## Ru(dmbd)(CO)3 adsorbed on Ru(0001) precovered with 3.8 NH per nm², 1.59 nm² cell, dmbd: 2,3-dimethylbutadiene
r²SCAN+rVV10//rev-vdW-DF2 results
remark: the same calculation in rev-vdW-DF2 missed its lab check on clean surfaces; a ligand is bound by another atom than usual; an adsorbed state may be short-lived
adsorption energy penalty vs. the clean surface (positive = weaker binding): 0.66 eV